Relaxed structures from a DFT study of Ge on Ga's site at the As core of the 90° Shockley partial in GaAs (F-43m)

They can include metastable forms and reference structures, such as a clean host or a free molecule. Learned potentials proposed many of the starting structures, and made any amorphous part.

The defect in the dipole's cell (As288Ga287Ge, charge -1), relaxed in r2SCAN:
576
Lattice="19.6274 -19.6999 0.0151 21.968 19.6999 -0.0305 0 0 16.0337" pbc="T T T"
As 20.433 -16.826 0.016
Ga 22.723 -15.996 0.014
As 15.677 -13.535 0.012
As 22.625 -13.538 0.009
Ga 17.997 -12.713 0.014
As 10.978 -10.255 0.022
As 17.968 -10.252 0.01
As 24.883 -10.231 0.001
Ga 20.288 -9.436 0.008
As 20.322 -6.977 0.008
As 27.215 -6.977 0.001
Ga 22.64 -6.154 0.004
Ga 29.521 -6.168 0.022
Ga 8.595 -6.116 0.018
Ga 15.702 -6.14 0.002
As 36.22 -3.79 -0.004
As 8.503 -3.659 0.018
As 22.76 -3.695 0.002
As 29.607 -3.712 0.018
Ga 3.812 -2.866 0.018
Ga 18.188 -2.869 0.001
Ga 25.08 -2.868 -0.004
As 18.529 -0.425 0
Ga 1.116 0.415 0.032
As 35.422 2.831 0.01
As 21.139 2.869 -0.004
As 14.358 3.002 -0.009
Ga 23.472 3.704 -0.007
Ga 37.737 3.702 -0.007
Ga 16.639 3.752 0
As 30.611 6.066 0.014
As 16.709 6.187 0.006
As 23.583 6.16 -0.003
Ga 19.003 6.992 -0.002
Ga 25.915 6.972 -0.001
Ga 32.938 6.952 0.003
As 12.132 9.415 -0.013
As 19.023 9.437 0.004
As 25.948 9.434 -0.002
Ga 14.426 10.218 0.025
Ga 21.32 10.263 -0.004
Ga 28.274 10.259 0.008
As 21.282 12.716 -0.005
As 28.247 12.724 -0.006
Ga 16.684 13.472 -0.005
Ga 23.584 13.542 -0.01
As 23.477 15.997 -0.016
Ga 18.84 16.806 -0.015
As 3.455 -0.416 0.084
Ga 7.91 0.398 0.059
Ga 30.578 3.554 0.101
As 14.398 12.655 0.066
Ga 31.902 -2.844 0.249
Ga 13.885 0.62 0.269
As 32.534 -0.468 0.651
Ga 11.642 0.61 1.303
As 34.725 -0.63 1.815
Ga 12.177 -6.051 1.944
As 12.239 -3.568 1.852
Ga 24.317 0.422 1.936
As 10.969 2.932 1.896
Ga 8.704 7.014 1.946
As 16.976 -16.82 2.014
Ga 19.28 -15.989 2.018
As 19.169 -13.535 2.014
As 26.046 -13.505 1.99
Ga 14.467 -12.749 2.018
Ga 21.474 -12.717 2.011
As 14.465 -10.264 2.011
As 21.439 -10.261 2.009
As 28.307 -10.255 1.989
Ga 30.616 -9.499 2.002
Ga 9.816 -9.391 2.029
Ga 16.799 -9.435 2.016
Ga 23.741 -9.433 2.008
As 30.61 -7.074 2.009
As 16.838 -6.966 2.02
As 23.77 -6.982 2.006
As 9.828 -6.898 2.017
Ga 19.175 -6.154 2.013
Ga 26.076 -6.173 2.001
As 5.027 -3.67 2.029
As 19.302 -3.693 2.018
As 26.168 -3.719 1.999
Ga 35.108 -3.039 2.032
Ga 21.639 -2.86 2.003
Ga 28.473 -2.927 2.004
Ga 14.681 -2.809 1.979
As 28.814 -0.479 1.959
As 21.962 -0.412 1.986
Ga 17.494 0.411 2.029
Ga 39.267 0.424 1.974
As 4.239 2.872 2.002
As 17.713 2.869 2.003
As 24.631 2.869 1.988
Ga 34.128 3.562 2.016
Ga 20.016 3.698 2.002
Ga 27.005 3.665 2.002
Ga 6.492 3.754 1.962
Ga 13.211 3.822 1.969
As 27.09 6.135 1.997
As 34.099 6.069 1.999
As 13.269 6.24 2.001
As 20.127 6.153 2.002
Ga 29.446 6.926 2.026
Ga 15.573 6.989 2.009
Ga 22.436 6.986 2.001
As 15.579 9.424 2.024
As 22.472 9.443 2.001
As 29.465 9.42 2.007
Ga 17.869 10.242 2.009
Ga 24.787 10.27 2
As 17.83 12.687 2.01
As 24.762 12.731 1.997
Ga 20.113 13.525 1.999
Ga 27.08 13.569 2.001
As 20.002 15.978 1.987
Ga 22.282 16.816 1.983
As 21.958 19.272 1.989
Ga 32.893 -6.279 2.115
Ga 7.347 -2.791 2.065
As 15.206 -0.399 2.059
Ga 4.653 0.423 2.07
As 31.704 2.729 2.148
As 32.849 -3.858 2.231
As 7.035 -0.338 2.205
Ga 31.119 0.285 2.443
As 11.754 -0.361 3.632
Ga 11.191 -2.75 3.913
As 38.086 -0.43 3.93
Ga 27.653 0.396 3.898
Ga 35.699 0.399 3.896
Ga 9.858 3.803 3.925
As 9.846 6.235 3.942
As 20.438 -16.826 4.02
Ga 22.729 -15.997 4.023
As 15.674 -13.547 4.017
As 22.618 -13.546 4.016
Ga 17.996 -12.722 4.016
Ga 24.909 -12.722 4.009
As 10.98 -10.263 4.027
As 17.97 -10.262 4.014
As 24.865 -10.276 4.009
Ga 27.161 -9.476 3.999
Ga 13.303 -9.39 4.006
Ga 20.289 -9.443 4.012
As 20.326 -6.985 4.011
As 27.159 -7.044 4.006
As 13.322 -6.9 3.984
Ga 29.469 -6.327 4.011
Ga 22.64 -6.155 4.007
Ga 15.678 -6.11 4.022
Ga 8.674 -6.002 4.027
As 29.459 -3.915 4
As 36.243 -3.781 4.045
As 22.759 -3.7 4.003
As 15.774 -3.644 4.03
As 8.701 -3.494 4.032
Ga 3.784 -2.876 4.019
Ga 25.075 -2.876 3.997
Ga 18.155 -2.85 4.017
As 3.444 -0.422 4.019
As 25.345 -0.423 3.972
Ga 1.125 0.418 3.999
Ga 14.051 0.396 4.046
Ga 20.857 0.42 4.019
As 28.147 2.824 4.026
As 35.412 2.848 3.999
As 14.283 2.87 3.957
As 21.148 2.871 4.002
As 7.575 2.999 3.991
Ga 16.578 3.684 4.001
Ga 23.481 3.702 3.994
Ga 37.745 3.692 3.982
As 16.679 6.139 4.011
As 23.596 6.163 3.998
Ga 32.939 6.941 4.008
Ga 12.136 7.02 4.003
Ga 18.979 6.961 4.006
Ga 25.928 6.987 3.997
As 12.129 9.446 4.01
As 19.01 9.412 4.008
As 25.971 9.457 3.998
Ga 14.439 10.198 4.039
Ga 21.307 10.25 4.005
Ga 28.304 10.296 4.003
As 21.271 12.705 4.001
As 28.308 12.782 3.996
Ga 16.69 13.475 4.028
Ga 23.572 13.532 3.997
As 23.456 15.986 3.989
Ga 18.851 16.818 3.989
As 18.511 -0.406 4.074
Ga 30.573 3.6 4.121
As 30.596 6.091 4.066
As 14.421 12.624 4.077
Ga 31.673 -3.043 4.242
Ga 8.074 0.61 4.289
As 31.14 -0.648 4.793
Ga 10.311 0.601 5.327
As 28.832 -0.627 5.772
As 34.782 -0.484 5.947
Ga 39.254 0.414 5.937
As 10.941 2.924 5.906
As 16.958 -16.829 6.02
Ga 19.268 -16 6.023
As 19.159 -13.544 6.024
As 26.044 -13.504 6.026
Ga 14.505 -12.707 6.021
Ga 21.467 -12.726 6.022
As 21.43 -10.27 6.02
As 28.308 -10.26 6.003
As 14.483 -10.238 6.007
Ga 30.61 -9.482 6.031
Ga 9.818 -9.395 6.031
Ga 16.814 -9.427 6.016
Ga 23.731 -9.445 6.011
As 30.603 -7.054 6.039
As 16.851 -6.966 6.011
As 23.753 -6.996 6.014
As 9.828 -6.902 6.029
Ga 19.185 -6.154 6.013
Ga 26.058 -6.205 6.011
Ga 12.174 -6.053 6.008
As 26.122 -3.76 6.012
As 5.002 -3.699 6.013
As 19.311 -3.699 6.008
As 12.227 -3.565 6.006
Ga 28.422 -3.031 5.987
Ga 21.646 -2.867 6.007
Ga 35.078 -2.947 6.024
Ga 7.307 -2.811 6.014
As 21.969 -0.419 6.011
Ga 24.282 0.437 5.984
As 4.234 2.876 6.014
As 17.691 2.865 6.012
As 24.612 2.881 6.005
Ga 13.231 3.715 5.971
Ga 20.009 3.686 6.004
Ga 26.971 3.698 5.996
Ga 34.235 3.68 6.039
Ga 6.498 3.756 6.02
As 20.121 6.145 6.009
As 34.152 6.146 6.013
As 13.256 6.164 5.992
As 27.075 6.16 6.009
Ga 8.709 7.002 5.964
Ga 15.554 6.959 6.018
Ga 22.433 6.974 6.002
Ga 29.421 6.974 6.038
As 15.574 9.399 6.039
As 22.469 9.432 6.005
As 29.455 9.452 6.018
Ga 17.869 10.218 6.016
Ga 24.784 10.256 6.002
As 17.841 12.661 6.018
As 24.752 12.715 5.998
Ga 20.117 13.527 6.006
Ga 27.067 13.547 5.993
As 20.01 15.984 5.995
Ga 22.29 16.824 5.994
As 21.981 19.284 5.974
Ga 32.901 -6.293 6.094
Ga 14.638 -2.781 6.058
As 6.754 -0.401 6.093
Ga 4.475 0.413 6.054
Ga 17.317 0.42 6.072
As 31.906 2.818 6.146
As 32.866 -3.863 6.174
As 14.925 -0.331 6.198
Ga 32.548 0.431 6.465
As 10.2 -0.386 7.636
Ga 10.814 -2.773 7.913
As 25.463 -0.42 7.927
Ga 27.842 0.42 7.871
Ga 35.92 0.379 7.913
Ga 9.872 3.771 7.926
As 20.434 -16.827 8.028
Ga 22.724 -15.997 8.028
As 15.677 -13.537 8.03
As 22.624 -13.54 8.025
Ga 17.998 -12.714 8.03
Ga 24.906 -12.679 8.018
As 10.98 -10.257 8.039
As 17.967 -10.253 8.026
As 24.878 -10.236 8.017
Ga 13.312 -9.418 8.016
Ga 20.287 -9.437 8.024
Ga 27.183 -9.436 8.006
As 20.32 -6.978 8.024
As 27.201 -6.99 8.017
As 13.353 -6.944 7.991
Ga 22.637 -6.155 8.019
Ga 29.507 -6.2 8.037
Ga 8.595 -6.113 8.033
Ga 15.702 -6.141 8.018
As 36.228 -3.794 8.011
As 8.503 -3.657 8.034
As 15.829 -3.684 8.013
As 22.754 -3.695 8.017
As 29.562 -3.745 8.031
Ga 3.815 -2.867 8.032
Ga 18.188 -2.869 8.018
Ga 25.073 -2.865 8.007
As 18.527 -0.425 8.017
As 38.225 -0.44 7.975
Ga 1.123 0.415 8.037
Ga 20.846 0.42 8
As 35.443 2.819 8.027
As 7.629 2.879 8
As 21.137 2.869 8.012
As 28.173 2.856 7.975
As 14.358 3.002 8.009
Ga 23.469 3.706 8.008
Ga 37.754 3.703 8.01
Ga 16.639 3.752 8.018
As 30.596 6.108 8.035
As 9.84 6.205 7.963
As 16.71 6.187 8.025
As 23.58 6.161 8.012
Ga 32.939 6.949 8.02
Ga 12.138 6.982 7.994
Ga 19.004 6.988 8.016
Ga 25.91 6.976 8.015
As 12.132 9.412 8.006
As 19.025 9.433 8.022
As 25.946 9.438 8.013
Ga 14.431 10.203 8.045
Ga 21.322 10.261 8.011
Ga 28.27 10.27 8.019
As 21.285 12.714 8.008
As 28.245 12.732 8.007
Ga 16.688 13.465 8.013
Ga 23.586 13.541 8.005
As 23.48 15.995 7.996
Ga 18.85 16.796 8.002
As 3.46 -0.416 8.095
Ga 7.91 0.398 8.075
Ga 30.582 3.618 8.093
As 14.405 12.64 8.087
Ga 31.875 -3.014 8.229
Ga 13.886 0.62 8.288
As 32.429 -0.628 8.736
Ga 11.642 0.61 9.321
As 34.723 -0.598 9.81
As 12.24 -3.566 9.869
As 28.713 -0.481 9.922
Ga 24.312 0.426 9.949
As 10.968 2.932 9.913
As 16.987 -16.82 10.031
Ga 19.288 -15.988 10.034
As 19.171 -13.535 10.031
As 26.046 -13.506 10.007
Ga 14.466 -12.752 10.036
Ga 21.476 -12.717 10.028
As 14.464 -10.266 10.027
As 21.438 -10.262 10.025
As 28.306 -10.257 10.007
Ga 30.615 -9.503 10.021
Ga 9.818 -9.384 10.043
Ga 16.799 -9.436 10.033
Ga 23.74 -9.435 10.025
As 30.605 -7.077 10.03
As 16.838 -6.967 10.037
As 23.765 -6.984 10.022
As 9.829 -6.893 10.032
Ga 19.175 -6.154 10.03
Ga 26.069 -6.177 10.018
Ga 12.178 -6.047 9.96
As 5.027 -3.67 10.046
As 19.302 -3.693 10.035
As 26.154 -3.723 10.012
Ga 35.11 -3.018 10.029
Ga 21.639 -2.86 10.02
Ga 28.455 -2.936 10.025
Ga 14.683 -2.808 9.996
As 21.96 -0.411 10.002
Ga 17.497 0.411 10.049
Ga 39.301 0.43 9.979
As 4.238 2.871 10.018
As 17.714 2.868 10.022
As 24.632 2.873 10.002
Ga 34.141 3.537 10.036
Ga 20.018 3.697 10.021
Ga 27.008 3.668 10.013
Ga 6.492 3.753 9.979
Ga 13.21 3.822 9.987
As 27.086 6.141 10.011
As 34.1 6.055 10.016
As 13.269 6.24 10.02
As 20.128 6.152 10.021
Ga 8.704 7.012 9.963
Ga 15.573 6.987 10.03
Ga 22.437 6.985 10.019
Ga 29.429 6.965 10.036
As 15.58 9.422 10.048
As 22.473 9.443 10.019
As 29.459 9.447 10.02
Ga 17.871 10.239 10.026
Ga 24.788 10.27 10.018
As 17.834 12.684 10.026
As 24.763 12.731 10.014
Ga 20.12 13.518 10.013
Ga 27.08 13.57 10.019
As 20.013 15.968 10
Ga 22.29 16.812 9.998
As 21.981 19.27 9.998
Ga 32.894 -6.304 10.133
Ga 7.347 -2.791 10.082
As 15.208 -0.398 10.078
Ga 4.654 0.423 10.085
As 31.679 2.755 10.135
As 32.863 -3.877 10.248
As 7.036 -0.337 10.221
Ga 30.951 0.365 10.401
As 11.753 -0.36 11.65
Ga 11.191 -2.749 11.931
As 38.162 -0.447 11.935
Ga 27.643 0.406 11.925
Ga 9.857 3.804 11.943
As 20.439 -16.826 12.039
Ga 22.73 -15.997 12.041
As 15.679 -13.544 12.034
As 22.618 -13.545 12.033
Ga 18 -12.719 12.033
Ga 24.909 -12.722 12.026
As 10.983 -10.254 12.04
As 17.972 -10.259 12.032
As 24.865 -10.276 12.026
Ga 27.16 -9.475 12.016
Ga 13.305 -9.384 12.021
Ga 20.29 -9.441 12.03
As 20.327 -6.984 12.029
As 27.156 -7.043 12.023
As 13.324 -6.895 12
Ga 29.463 -6.319 12.031
Ga 22.64 -6.154 12.026
Ga 15.68 -6.108 12.038
Ga 8.674 -6 12.045
As 29.454 -3.906 12.021
As 36.247 -3.767 12.047
As 22.759 -3.699 12.021
As 15.776 -3.642 12.048
As 8.7 -3.493 12.049
Ga 3.786 -2.878 12.038
Ga 25.075 -2.874 12.018
Ga 18.158 -2.849 12.036
As 3.449 -0.422 12.037
As 25.338 -0.42 11.987
Ga 1.132 0.419 12.017
Ga 20.866 0.419 12.041
Ga 35.805 0.37 11.973
As 28.158 2.836 12.034
As 35.427 2.831 12.027
As 14.283 2.87 11.974
As 21.153 2.87 12.021
As 7.574 2.999 12.008
Ga 16.578 3.684 12.02
Ga 23.486 3.7 12.012
Ga 37.753 3.695 11.999
As 16.68 6.139 12.03
As 9.846 6.236 11.96
As 23.597 6.162 12.017
Ga 12.136 7.022 12.021
Ga 18.98 6.961 12.024
Ga 25.929 6.985 12.016
Ga 32.942 6.953 12.017
As 12.129 9.449 12.029
As 19.011 9.413 12.026
As 25.971 9.456 12.017
Ga 21.309 10.249 12.023
Ga 28.302 10.3 12.026
As 21.273 12.704 12.021
As 28.307 12.785 12.017
Ga 16.69 13.485 12.036
Ga 23.573 13.531 12.015
As 23.458 15.985 12.008
Ga 18.871 16.801 12.005
As 18.518 -0.406 12.094
Ga 14.051 0.397 12.064
Ga 30.58 3.668 12.127
As 30.588 6.138 12.059
Ga 14.437 10.207 12.06
As 14.419 12.636 12.106
Ga 31.678 -3.047 12.241
Ga 8.072 0.61 12.308
As 31.081 -0.649 12.685
Ge 32.917 0.86 12.979
Ga 10.309 0.601 13.345
As 28.816 -0.617 13.81
As 10.94 2.925 13.924
As 16.959 -16.827 14.042
Ga 19.269 -16 14.043
As 19.16 -13.543 14.042
As 26.045 -13.502 14.044
Ga 14.515 -12.694 14.037
Ga 21.468 -12.725 14.039
As 21.431 -10.269 14.037
As 28.309 -10.255 14.02
As 14.488 -10.227 14.023
Ga 30.61 -9.471 14.048
Ga 9.817 -9.394 14.046
Ga 16.818 -9.421 14.034
Ga 23.732 -9.444 14.029
As 16.855 -6.962 14.028
As 23.754 -6.995 14.032
As 9.828 -6.902 14.046
Ga 19.188 -6.152 14.032
Ga 26.059 -6.203 14.032
Ga 12.174 -6.052 14.025
As 26.127 -3.759 14.031
As 5.001 -3.7 14.034
As 19.315 -3.697 14.027
As 12.227 -3.565 14.023
Ga 28.427 -3.023 14.024
Ga 35.07 -2.956 14.027
Ga 21.65 -2.865 14.027
Ga 7.306 -2.811 14.032
As 34.783 -0.496 13.999
As 21.982 -0.419 14.035
Ga 24.302 0.434 14.016
Ga 39.273 0.418 13.968
As 4.234 2.877 14.033
As 17.693 2.864 14.029
As 24.619 2.879 14.025
Ga 13.23 3.716 13.988
Ga 20.011 3.686 14.021
Ga 26.979 3.691 14.01
Ga 6.498 3.757 14.038
As 20.123 6.145 14.026
As 13.256 6.165 14.009
As 27.08 6.154 14.028
As 34.161 6.177 14.026
Ga 8.709 7.006 13.981
Ga 15.553 6.963 14.035
Ga 22.435 6.974 14.021
As 22.47 9.432 14.025
As 29.458 9.446 14.039
Ga 17.867 10.224 14.03
Ga 24.785 10.255 14.022
As 17.838 12.669 14.031
As 24.752 12.714 14.018
Ga 20.117 13.525 14.025
Ga 27.067 13.546 14.015
As 20.011 15.98 14.02
Ga 22.291 16.823 14.013
As 21.993 19.284 13.995
As 30.603 -7.043 14.057
Ga 32.89 -6.249 14.115
Ga 14.638 -2.78 14.074
As 6.752 -0.401 14.113
Ga 4.472 0.414 14.075
Ga 17.32 0.419 14.089
As 31.885 2.845 14.099
Ga 34.221 3.72 14.054
Ga 29.426 6.965 14.061
As 15.573 9.404 14.058
As 32.841 -3.818 14.214
As 14.927 -0.33 14.215
As 10.199 -0.387 15.654
Ga 10.814 -2.774 15.93
Ga 27.887 0.404 15.941
Ga 9.872 3.773 15.943
Ga 24.907 -12.675 16.035
Ga 13.312 -9.418 16.033
Ga 27.188 -9.425 16.024
As 13.353 -6.944 16.008
As 15.829 -3.684 16.03
As 25.491 -0.426 15.963
As 38.212 -0.431 15.986
Ga 20.85 0.42 16.017
Ga 35.897 0.393 15.968
As 28.169 2.842 16.002
As 7.63 2.88 16.017
As 9.841 6.207 15.979
Ga 12.138 6.985 16.01
